Computed values

compound  space group  case  theory  result  observed
ordered SnS0.25Se1.5Te0.25  P3m1  uniaxial strain ε = +4.5% along [11-20]  rVV10  computed band gap 0.00 eV  -
rock-salt RbF  Fm-3m  uniaxial strain ε = -2% along [110]  PBEsol  static dielectric constant 6.9  unstrained RbF (NaCl structure, Fm-3m): static permittivity = 6.5 (300 K)